Calculated properties

Calculations on the gallium–tungsten complex (Ga_Hf–W_Hf) in ordered Hf0.5Zr0.5O2 (#7) (ferroelectric orthorhombic phase with alternating (001) planes of Hf and Zr, q = 0, S = 1/2, near-C1 symmetry) with PBEsol on HSE06 geometries yield a net unpaired spin on all gallium atoms combined of 0.00 electrons, a net unpaired spin on all hafnium atoms combined of 0.01 electrons, a net unpaired spin on all oxygen atoms combined of 0.24 electrons, a net unpaired spin on all tungsten atoms combined of 0.68 electrons and a net unpaired spin on all zirconium atoms combined of 0.06 electrons.
Calculations on tin-site rhenium in rutile SnO2 (#136) (μ_tot(q = +1) = 2 μB, μ_tot(q = 0) = 3 μB) with HISS (remark: from an extrapolated curve; such barriers missed their lab check, and real ones can be far lower) yield a classical barrier to hole trapping by the defect in charge state 0, from configuration-coordinate curves of 0.98 eV.
Calculations on gaseous BMe3(SMe2) (name: (dimethyl sulfide)trimethylboron) with binary-encounter-Bethe (BEB) theory on Hartree-Fock orbitals with an ωB97M-V threshold (remark: not checked against measurements) yield a total electron ionization cross section at 10 eV of 0.0967 Å², a total electron ionization cross section at 12 eV of 0.704 Å², a total electron ionization cross section at 15 eV of 2.50 Å², a total electron ionization cross section at 20 eV of 7.15 Å², a total electron ionization cross section at 30 eV of 13.9 Å² and a total electron ionization cross section at 50 eV of 19.4 Å².
Calculations on an added chlorine atom in amorphous TiSi (in one cell, at the highest saddle of the easiest endless path, with nearby atoms Ti 2.22, Ti 2.43, Si 2.53, Ti 2.75 Å away) with r²SCAN (remark: a learned potential made the glass; no mode is imaginary here, as the unstable one also moves the host) yield a ν_min of the three Cl modes (host fixed) of 86 cm-1, a partial-Hessian vibrational frequency (only the Cl atom displaced, middle of three modes) of 259 cm-1 and a ν_max of the three Cl modes (host fixed) of 354 cm-1.
With RPBE, we obtain for sodium at the Σ9 (114)[1-10] symmetric tilt grain boundary in bcc molybdenum (solute coverage of one atom per 0.84 nm²) (remark: only its sign in r2SCAN was checked against measurements) a Rice-Wang strengthening energy per solute atom (positive = strengthening, negative = embrittling), solute left at its as-cleaved site of -1.75 eV.
With HSE06, we obtain for the magnesium–oxygen complex (Mg_C–O_C) in diamond (C) (charge -1, spin 1/2, about Cs symmetry, nucleus: C with 4 C at 1.53 to 1.55 Å, 2.34 Å from the atom with the most spin) a carbon-13 contact hyperfine coupling of 26.7 MHz, an axial component b of the carbon-13 hyperfine tensor (A∥ = a + 2b) of 3.06 MHz, a local spin population from Voronoi analysis of 0.025 electrons, a local s-channel spin population (PAW-sphere projection) of 0.004 electrons and a local p-channel spin population (PAW-sphere projection) of 0.013 electrons.
Calculations on the band of the Mo-N stretch of NH bonded to two Hf and Mo (mixed with the skeletal bend at Hf bonded to N and five O; one mode per cell) at the reacting site after the step N-H* + MoO2Cl2 → N-MoO2Cl* + HCl on aminated monoclinic HfO2(001), with 3.8 bridging NH2 and 3.8 bridging OH per nm² (1.1 nm² cell) with rev-vdW-DF2 (remark: not checked against measurements; the product may have lower forms) yield an integrated IR absorption intensity per cell, polarised along the surface normal of 34 km/mol.
Calculations on an oxygen vacancy in rhombohedral AlLaO3 (#167) (μ_tot(q = +2) = 0 μB, μ_tot(q = +1) = 1 μB) with HISS yield a ΔQ (+2/+1) of 2.94 amu^½ Å and a maximum ionic displacement between the +2 and +1 charge states of 0.15 angstrom.
With HSE06-D3//r2SCAN+rVV10, we obtain for SiH2(NHtBu)2 adsorbed on 4H-SiC(0001), with one H on each top Si atom (0.64 intact molecules per nm²) (remark: not checked against measurements) an E_slab+ads − E_slab − E_ads,free of -0.66 eV.
Calculations on a Cl atom (in Cl3Si; bonded to Si, and to Mg of the surface; Cl-Si 2.07 Å, Cl-surface Mg 2.68 Å) of the adsorbed product of the step Si2Cl6 → SiCl3* + SiCl3* (SiCl3 = trichlorosilyl) on clean MgO(100) (θ = 0.71 nm⁻²) with r2SCAN ΔSCF on r2SCAN+rVV10 geometries (remark: its lab check passed, but had no case like this; the product may have lower forms) yield a Cl 2p3/2 core ionization energy (relative to the vacuum level of the surface with no adsorbate, calibrated using one experimental peak) of 204.97 eV.
With HSE06, we obtain for Li on Ga's site next to interstitial H in β-Ga2O3 (C2/m) (charge +1, spin 1, on the Ga site with 4 O at a mean 1.84 Å, about Cs symmetry, nucleus: O with 3 Ga at 1.85 to 2.01 Å, 2.44 Å from the atom with the most spin, mean of 2 alike) a ¹⁷O principal hyperfine coupling constant (smallest in magnitude) of -6.48 MHz, an oxygen-17 hyperfine interaction tensor eigenvalue with the middle absolute value of -6.60 MHz, a principal component of A(¹⁷O) with the largest absolute value of -48.6 MHz and a core-polarization contribution to the ¹⁷O isotropic hyperfine coupling constant of 11.9 MHz.
Calculations on the germanium–nitrogen complex (Ge_Y–N_O) in cubic Y2O3 (charge +3, spin 1/2, on the Y site with 6 O at a mean 2.28 Å, about C1 symmetry, nucleus: O with 1 Ge at 1.94 Å and 3 Y at 2.34 to 2.40 Å, 2.87 Å from the atom with the most spin) with HSE06 yield a local p-channel spin population (PAW-sphere projection) of 0.016 electrons.
With PBE0-D3(BJ)/SMD//B3LYP-D4 with no outer waters, we obtain for the aqueous half-reaction [TeO2F4]²⁻ + 2 H⁺ + 2 e⁻ ⇌ [TeOF4]²⁻ + H2O (remark: the same calculation in ωB97M-V/SMD missed its lab check; the method's mean absolute error on like measurements is 0.38 V) a standard reduction potential vs. SHE of 1.14 V.
With r²SCAN, we obtain for the nitrogen–nitrogen complex (N_O–N_O) in theta-Al2O3 (charge +2, at a 3-fold site of O, Ci symmetry, atom: one of the defect's two N, with 1 N and 2 Al as neighbours) an on-site force constant along the stiffest axis (all other atoms fixed) of 61.8 eV/Å², an on-site force constant along the intermediate principal axis (all other atoms fixed) of 21.4 eV/Å² and an on-site force constant along the softest direction (all other atoms fixed) of 10.0 eV/Å².
With r²SCAN, we obtain for NiSi2 (Fm-3m) (fluorite-type structure, in shear on (111) along [11-2], other stresses relaxed) a lowest Christoffel eigenvalue ρv² over all propagation directions at 23.8% shear strain of 12.3 GPa.
Calculations on the calcium–iron complex (Ca_Ga–Fe_Ga) in GaN (charge 0, spin 2, about Cs symmetry, nucleus: Ga with 4 N at 1.94 to 1.97 Å, 3.16 Å from the atom with the most spin, mean of 2 alike) with DD-PBE0 on HSE06 geometries (remark: the isotropic part lacks core polarization) yield an A_iso(⁶⁹Ga) of 10.3 MHz and a dipolar hyperfine coupling T(⁶⁹Ga) (A∥ = A_iso + 2T) of 1.22 MHz.
Calculations on an O atom (bonded to 3 In and 1 Zn; 2.69 Å from the defect) at two interstitial H from a split H2 (charge 0; as one H on metal and a hydroxyl; the metals nearest to either H are In at 1.8 Å, Zn at 2.3 Å, Zn at 2.4 Å, In at 2.8 Å and In at 2.8 Å) in non-crystalline In-Zn oxide of metal composition In:Zn = 5:1 with r²SCAN (remark: such values missed their lab check; a learned potential made the glass; the sign means little, as η is near 1) yield a ¹⁷O NMR quadrupolar coupling parameter C_Q of -2.49 MHz and an EFG asymmetry parameter η of 0.91.
With HSE06, we obtain for a Ga dangling bond (backed by three N) with added SH near the interface of Al2SiO5 on GaN(0001) (in the GaN, 0.8 Å away from interface 1 with Al2SiO5, gallium face (0001)) (remark: one site in one model; a metastable level; a lower structure may be missing; the passivant also bonds to other atoms; a nearby site is lower; a lower state of another sort isn't counted; includes a wider rearrangement of the stack; its depth differs with its charge; this method missed its lab check) a +2/+1 trap level above the GaN valence band edge of 2.91 eV.
With ωB97M-V/SMD//B3LYP-D4 with 12 explicit outer waters and a learned potential's vibrations, we obtain for the aqueous conversion of [Pb(C2H3O2)(OH)(H2O)] (pyramidal, with the ion at the apex, singlet, ligand bound by 2 carboxyl O) to [Pb(C2H3O2)(OH)(H2O)2] (square pyramidal, singlet, ligand bound by 2 carboxyl O) (balanced by liquid water; ligand, in any protonation state: acetate) (remark: not checked against measurements; unsure by about 10 kJ/mol) a standard Gibbs energy change at 25 °C of 7.0 kJ mol⁻¹.
Calculations on the gallium–tantalum complex (Ga_Zr–Ta_Zr) in monoclinic ZrO2 (#14) (charge -1, spin 1/2, about C1 symmetry, nucleus: Ta with 7 O at 2.02 to 2.22 Å, part of the defect and with the most spin) with PBEsol on HSE06 geometries (remark: transition-metal guests' couplings missed their lab check; much of the isotropic part may be the PAW potential's error; the PAW potential made test molecules' isotropic parts too large; the orbital term is left out, and may be large; the isotropic part lacks core polarization) yield an isotropic part a_iso of the ¹⁸¹Ta hyperfine tensor of -211 MHz.
Calculations on the band of the N-H stretch of weakly hydrogen-bonded NH2 bonded to Hf and Si (one mode per cell) at the reacting site after the step N-H* + HfCl4 → N-HfCl3* + HCl on α-cristobalite SiO2(101) with 4.9 NH2 per nm² (1.6 nm² cell) with rev-vdW-DF2 (remark: not checked against measurements; one of several forms of this termination; the product may have lower forms) yield an integrated IR absorption intensity per cell, polarised along the surface normal of 0.1 km/mol.
With PBEsol (partly with r2SCAN force constants) + T-matrix, we obtain for a vacant N lattice site in β-Si3N4 (N site at Wyckoff 6h, q = +1) (remark: not checked against measurements; the defect's scattering is probably a little low; a charged defect's resonance can depend on the cell's size; this method makes the pure crystal's conductivity far too high; a lower structure may have been missed; this charge state may not be the stable one) a lowest resonance frequency in phonon scattering from the phase shifts, including broad resonances of 3.5 THz.
With rev-vdW-DF2//r2SCAN+rVV10, we obtain for the reaction O-SnCl3* + H2O → O-SnCl2(OH)* + HCl (co-reactant's ligand exchange; following O-H* + SnCl4 → O-SnCl3* + HCl; the grafted Sn is bonded to one O and one OH of the surface) on InGaZnO4 (amorphous, OH coverage 6.9 nm⁻²) (in-plane supercell area of 1.16 nm²) (remark: not checked against measurements; one patch of a glass that a learned potential made) a ΔE from infinitely separated reactants to infinitely separated products of 0.35 eV.
With G0W0@ωB97X-D3(BJ)//ωB97X-D3(BJ), we obtain for gaseous TeCl3 (name: tellurium trichloride) (remark: not checked against measurements) a BE of occupied level 1 (levels counted from the highest, degeneracies grouped) of 9.4 eV, a BE of occupied level 2 (levels counted from the highest, degeneracies grouped) of 10.7 eV, a BE of occupied level 3 (levels counted from the highest, degeneracies grouped) of 11.0 eV, a BE of occupied level 4 (levels counted from the highest, degeneracies grouped) of 11.5 eV, a BE of occupied level 5 (levels counted from the highest, degeneracies grouped) of 11.8 eV and a BE of occupied level 6 (levels counted from the highest, degeneracies grouped) of 12.0 eV.
Calculations on the aqueous equilibrium [Cd(SO4)(H2O)5] ⇌ [Cd(SO4)(OH)(H2O)3]⁻ + H2O + H⁺ (ligand, in any protonation state: sulfate) with PBE0-D3(BJ)/SMD//B3LYP-D4 with 12 explicit outer waters (remark: the same calculation in ωB97M-V/SMD missed its lab check; the method's mean absolute error on like measurements is 2.2 log units) yield a −log₁₀ Ka (T = 25 °C) of 10.1.
With spin-polarized r2SCAN+rVV10 on geometries relaxed without spin, we obtain for an orthorhombic (Pca2_1) Hf0.5Zr0.5O2(001) ferroelectric capacitor with Mo(110) electrodes at zero bias (thickness 8 cation planes, ordered alloy, bcc Mo at the film's in-plane lattice, abrupt single-domain model, polarization from the cubic fluorite reference, at the top interface outermost cations entirely V plus 1/2 O per outermost cation, P pointing down, away from the top interface) (remark: the same calculation in HSE06 missed its lab check; sensitive to spin) a conduction-band offset from the electrode Fermi level (P away from the interface) of 2.69 eV, an electron SBH at the interface on the head side of the polarization vector of 1.46 eV, a hole barrier height for polarization directed away from the interface of 1.93 eV and a Φp (P pointing toward the interface) of 3.16 eV.
Calculations on the etch step *Pt + *OH + HCl(g) → *Pt-Cl + H2O(g) (HCl turning OH into H2O; once the site has reacted with 1 HCl) on Pt(111), with a quarter layer of O in fcc hollows (2×2) (surface area of 1.07 nm² per cell) with r2SCAN+rVV10 (remark: not checked against measurements; its electronic state is in doubt) yield a reactant adsorption energy before reaction (negative means binding) of -0.43 eV, a ΔEr from isolated reactants to desorbed products of -0.97 eV, a ΔE_rxn (separated reactants → separated products, most favourable site found) of -1.03 eV, a final-state energy before desorption, relative to the separated reactants of -1.86 eV and a product desorption energy of 0.89 eV.
Calculations on aluminum-site sodium in AlN (μ_tot(q = +2) = 2 μB, μ_tot(q = +1) = 3 μB) with HISS (remark: the spin is unsure; may be a broken-symmetry spin state; such values missed their lab check) yield a reorganization energy in charge state +2, from the optimized geometry of charge state +1 of 0.80 eV, a Huang–Rhys factor S for relaxation in charge state +2 from the geometry of charge state +1 of 12, an effective harmonic phonon energy of the q = +2 potential energy curve in the +2/+1 configuration coordinate diagram of 61 meV, a reorganization energy in charge state +1, from the optimized geometry of charge state +2 of 0.66 eV, a Huang–Rhys factor S for relaxation in charge state +1 from the geometry of charge state +2 of 9.3 and an effective harmonic phonon energy of the q = +1 potential energy curve in the +2/+1 configuration coordinate diagram of 61 meV.
Calculations on the band of the skeletal bend at N bonded to two C and two Ir (mixed with the skeletal bend at Ir bonded to 9 Ir and N; the 3rd highest in wavenumber of 3 such; one mode per cell) at the reacting site after the step Hf(NMe2)4 → Hf(NMe2)3* + NMe2* on bare iridium (111) substrate (in-plane cell area of 1.0 nm²) with r2SCAN+rVV10 (remark: not checked against measurements; the product may have lower forms) yield an integrated IR absorption intensity per cell, polarised along the surface normal of 0.0 km/mol.
Calculations on B in an interstitial site at the Si-terminated 3C-SiC(111)/Si-terminated CoSi2(111) coincidence boundary (area per solute 1.10 nm², supercell with 9:13 surface cells, rotation angle 13.9°, in-plane strains in SiC of 1.5% and 1.5%) with r²SCAN (remark: this method missed its lab check; an idealized interface, with no sites tried inside the SiC; it's nearly two separate defects in one place; on the faces it's nearly two separate defects) yield a solute-induced change in the work of separation per solute atom in the Rice-Wang model, solute on the CoSi2 side after fracture (negative = embrittling) of 0.44 eV and a change in work of separation per unit area, solute on the CoSi2 fracture surface of 0.06 J/m2.
Calculations on a carbon interstitial defect in ordered In0.25Al0.75P (#215) (alloy with an ordered atomic arrangement) with r2SCAN with HSE06 band edges (remark: a lower state may be missing; a charge may not be stable) yield a q_max (stable charge states) of 2 e.
Calculations on the reaction CO* → C* + O* on Al/Co-terminated CoAl(110) precovered with 6.6 CO per nm² (in-plane cell area 0.91 nm²) with harmonic transition-state theory on RPBE//rev-vdW-DF2 (remark: the layer rearranges into a higher form than its reference, and a lower one may exist; any barrier to entering the layer is left out) yield a log10 of the reactive sticking probability at 300 °C, assuming no blocking by the layer of -14.3.